Calculations on the point defect Nᵢ in monoclinic zirconia (P2₁/c, no. 14) (charge +2, spin 1/2, about C1 symmetry, nucleus: Zr with 7 O at 2.03 to 2.28 Å, 2.96 Å from the atom with the most spin) with PBEsol on HSE06 geometries (remark: the isotropic part is numerically unsure by about 3 MHz; the isotropic part lacks core polarization) yield an isotropic ⁹¹Zr hyperfine coupling a of -17.1 MHz. With DFT (LDA), we obtain for a 4-layer stack of InSe in AbbA BccB AbbA BccB stacking (sites lettered from the bottom, anions in capitals, in an applied vertical field D/ε0, positive upward, atoms held fixed) (remark: not checked against measurements) an out-of-plane electronic polarizability per area over ε0 (slope of the potential step against the field) of 29.34 Å. Calculations on the CH₃NHC/Rh(111) adsorption system with optB88-vdW//rev-vdW-DF2 (remark: the same calculation in rev-vdW-DF2 missed its lab check) yield a formation energy (against CH4(g), NH3(g) and H2(g)) of 1.30 eV. Calculations on the sublimation 1/2 Zn2(S2CNEt2)4(s) → ZnC10H20N2S4(g) (molecular crystal, space group P21/c, 2 formula units per primitive cell) with r²SCAN+rVV10//rev-vdW-DF2 (remark: the same calculation in rev-vdW-DF2 missed its lab check on differences between like compounds) yield a static sublimation energy (no vibrations) of 162.9 kJ/mol and a sublimation enthalpy at 298 K of 159.2 kJ/mol. With DFT-r2SCAN, we obtain for fluorine interstitial (F_i) in amorphous In-Ga oxide with In:Ga = 1:1 (at a site where it rests at charge -1 as a fluoride ion, with F bonded to In at 2.14 Å, Fermi level at the conduction band minimum, against ½F2) (remark: a learned potential made the glass; not checked against measurements; one site in one model) a formation energy (charge -1) of -3.09 eV. Calculations on the Si(OH)₃-OB(OH)₂ + HF reaction in water (Si–O cleavage, borosilicate glass cluster model) (3 extra explicit H2O, [etchant] = 1 M, associative pathway) with ωB97M-V/C-PCM//B3LYP-D4 (remark: this method missed its lab check; the change with temperature is unreliable) yield a log10 of the Eyring rate per bond in s⁻¹ (80 °C, 1 mol/L of etchant) of 1.3. Calculations on CsCl-structure RhAl(110) / 7-plane N-terminated rock-salt TiN(111) / CsCl-structure RhAl(110) (bottom/middle/top, surface cell ratio 6:10:6, ε_max = 1.7%, in-plane rotation of close-packed rows between adjacent crystals 19° (lower interface), 19° (upper interface)) with DFT-PBEsol (remark: the same calculation in r2SCAN missed its lab check; an idealized interface) yield a work of adhesion (between the TiN and the upper RhAl) of 2.57 J/m². With r²SCAN-D4//ωB97X-D3(BJ), we obtain for the gas-phase dissociative ionization e⁻ + HfMe(OMe) → HfMe + OCH3⁺ (rearranged) + 2 e⁻ (remark: not checked against measurements) a thermochemical threshold energy at 0 K of 12.30 eV. With HSE06 on r²SCAN geometries, we obtain for a hydroxyl's O at interstitial H (charge -1; with two electrons trapped on metals) in amorphous multicomponent oxide with In, Ga and Zn cations in a mole ratio of 1:1:2 (remark: such values missed their lab check; a learned potential made the glass; some sites may ionize in a larger cell; some sites aren't minima in HSE06; most sites include a lasting rearrangement of the glass; most sites are probably less stable than at charge +1) a size of the quadrupole coupling C_Q of ¹⁷O (mean over 21 sites) of 5.57 MHz, a size of the quadrupole coupling C_Q of ¹⁷O (lowest of 21 sites) of 2.81 MHz, a size of the quadrupole coupling C_Q of ¹⁷O (highest of 21 sites) of 7.26 MHz, a scatter (1σ) of the size of the quadrupole coupling C_Q of ¹⁷O (over 21 sites) of 1.08 MHz, a size of the quadrupole coupling C_Q of ¹⁷O (mean over the 4 sites where it's bonded to 1 In, 1 Ga and 1 Zn) of 5.02 MHz and a size of the quadrupole coupling C_Q of ¹⁷O (mean over the 9 sites where it's bonded to 1 In and 2 Zn) of 5.57 MHz. Calculations on a C atom (in CH3In; bonded to 3 H and In) of reacted InMe3 (split into CH3In (on Ta) and 2 × CH3 (on Ta)) on bare cubic TaN(100), distorted (coverage 0.65 per nm²) with PBEsol ΔSCF on r²SCAN+rVV10 geometries (remark: not checked against measurements; the thin slab distorts; the surface is metastable, as it has a lower form; the slab is probably too thin, so it may be 0.4 eV off; other products may be lower; the hole is probably overscreened in this small cell; a charge-transfer final state, so the main line may lie higher) yield a core-level C 1s binding-energy shift (relative to C bonded to 3 H and In in gaseous InMe3, after adding the adsorbate-free surface's work function) of -1.47 eV. Calculations on Pca2₁ Hf₀.₅Zr₀.₅O₂ with 6.25% La on cation sites, compensated by vacancies on 1.56% of O sites ((001) thin film, in-plane biaxial strain -3%, one Hf₁₅Zr₁₅La₂O₆₃ quasirandom supercell, homogeneous ferroelectric switching along the polar/spacer layer-exchange path) with DFT-PBEsol (remark: not checked against measurements) yield a switching barrier of 60.7 meV per formula unit, an energy of the reversed state relative to the start, with the dopants left in place of 44.8 meV per formula unit and a spontaneous polarization (half the charge switched along c) of 58.8 μC/cm². Calculations on a Zn atom (bonded to 5 O; 3.31 Å from the defect) at an O vacancy holding two H (charge 0; as two H on metals; the missing O was bonded to 2 Ga and 2 Zn; nearest metals Ga at 1.9 Å, Zn at 2.3 Å, Zn at 2.7 Å, Zn at 3.0 Å and Ga at 3.0 Å) in amorphous Ga-Zn oxide (Ga:Zn = 1:1) with DFT-r2SCAN (remark: such values missed their lab check; a learned potential made the glass) yield a quadrupole coupling C_Q of ⁶⁷Zn of -13.6 MHz and a field-gradient asymmetry η of 0.30. With ωB97M-V//ωB97X-D3(BJ), we obtain for gaseous GeMeBr2 (name: dibromo(methyl)germanium) a Ge 4p share of the extra electron's orbital in the relaxed anion of 33 %, a Br 4p share of the extra electron's orbital in the relaxed anion of 27 %, a Ge 4s share of the extra electron's orbital in the relaxed anion of 22 %, a C 2p share of the extra electron's orbital in the relaxed anion of 12 % and a root-mean-square radius of the extra electron's orbital in the relaxed anion of 2.1 Å. Calculations on the point defect Bi_Ti in anatase titanium dioxide (I4₁/amd, no. 141) with DFT-r2SCAN yield a Bader charge of the Bi atom (defect charge +1) of 2.75 e and a Bader charge of the Bi atom (defect charge -1) of 2.12 e. With optB88-vdW//rev-vdW-DF2, we obtain for the reaction Ru(EtCp)(dmpd)* → Ru(dmpd)* + (EtCp)* on Ru(0001) precovered with 5.0 O per nm² (1.59 nm² cell, dmpd: 2,4-dimethylpentadienyl) (remark: the same calculation in rev-vdW-DF2 missed its lab check on clean surfaces' barriers; the saddle is mainly another motion than the bond's breaking) an activation barrier from the adsorbed reactant of 1.93 eV and an energy of the transition state relative to the gas-phase reactant of 0.19 eV. Calculations on Ir(111), with a quarter layer of O in fcc hollows (2×2), after adsorbing 15.7 Cl per nm² (1.02 nm² slab cell) with rev-vdW-DF2//r²SCAN+rVV10 (remark: a rebuilt layer, which a real surface needn't reach; r2SCAN+rVV10 missed its lab check on level shifts) yield a work function of 7.02 eV and a change in work function from the unmodified surface of 1.17 eV. With rev-vdW-DF2, we obtain for the surface step CoCl* + H* → Co* + HCl* on the Co/Si-terminated CoSi(100) surface (remark: this method missed its lab check; the saddle is mainly another motion than the bond's breaking) an activation barrier from the separately adsorbed reactants of 1.80 eV. With DFT-r2SCAN, we obtain for a Zn atom (bonded to 4 O; 3.78 Å from the defect) at interstitial H (charge -1; as a hydroxyl; nearest metals Zn at 2.3 Å, In at 2.6 Å, In at 2.8 Å, Zn at 2.9 Å and In at 2.9 Å) in amorphous multicomponent oxide with In, Ga and Zn cations in a mole ratio of 5:1:6 (remark: not checked against measurements; a learned potential made the glass; it may ionize in a larger cell; metals trap two of the electrons, and in HSE06 such forms are almost never as stable as charge +1; without the cell's charged background, about 0.2 eV higher per unit of positive charge; with the core hole its sign may differ) an initial-state Zn 1s binding-energy shift (relative to its element's mean in the defect-free film) of -0.03 eV and an initial-state Zn 1s binding-energy shift (relative to the same atom without the defect) of 0.12 eV. With r²SCAN with HSE06 band edges, we obtain for the point defect Pdᵢ in gallium arsenide (GaAs) (atoms exchanged with reservoirs of the pure elements) (remark: a lower state may be missing; not checked against measurements) a formation energy with Fermi level in mid gap of 1.33 eV and a most stable charge with Fermi level in mid gap of 0.00 e. Calculations on the surface reaction CH₃NC(ads) + O(ads) → CH₂NC(ads) + OH(ads) on Co(0001) with RPBE//rev-vdW-DF2 yield an activation barrier from the separately adsorbed reactants of 1.45 eV. With DD-PBE0 on HSE06 geometries, we obtain for the point defect Sb_Al in corundum (alumina) (charge +1, spin 1/2, about C3 symmetry, nucleus: Al with 6 O at 1.83 to 2.03 Å, 2.86 Å from the atom with the most spin) (remark: this charge is never the stable one) a quadrupole coupling eQVzz/h of ²⁷Al of 4.86 MHz and a net spin on the atom (in its Voronoi cell) of -0.001 electrons. Calculations on the gas-phase reaction NbEt5 → NbEt4 + Et with a collision-limit estimate on ωB97M-V//PBE0-D3(BJ) (remark: not checked against measurements) yield a log10 of an upper bound on the high-pressure rate constant in s⁻¹ (200 °C) of 2.5, a log10 of an upper bound on the high-pressure rate constant in s⁻¹ (300 °C) of 5.8 and a log10 of an upper bound on the high-pressure rate constant in s⁻¹ (400 °C) of 8.1. With B2GP-PLYP-D3(BJ)//ωB97X-D3(BJ), we obtain for gaseous ReO⁺ (quintet, cation of: rhenium monoxide) (remark: the singlet is spin-contaminated, so the true gap may differ much; a ground state's spin is unsure) an electronic energy of the singlet relative to the quintet of -0.14 eV. Calculations on the etch step (*O)3Si(CF3) + HF(g) + H2O(g) → (*O)2SiF(CF3) + *OH + H2O(g) (HF breaking the Si-O back bond, with H2O as the proton's relay) on SiO₂(101) surface in the α-cristobalite phase with a silanol number of 4.9 OH/nm² (single silanols) (A_cell = 1.63 nm²) with HSE06-D3(BJ)//r²SCAN+rVV10 yield a calculated gap of the thin slab with its surface states (before the step) of 7.87 eV, a highest occupied level of the slab (before the step, relative to vacuum) of -9.34 eV, a lowest unoccupied level of the slab (before the step, relative to vacuum) of -1.47 eV, a calculated gap of the thin slab with its surface states (after the step, with any gaseous product gone) of 7.45 eV, a highest occupied level of the slab (after the step, with any gaseous product gone, relative to vacuum) of -8.73 eV and a lowest unoccupied level of the slab (after the step, with any gaseous product gone, relative to vacuum) of -1.28 eV.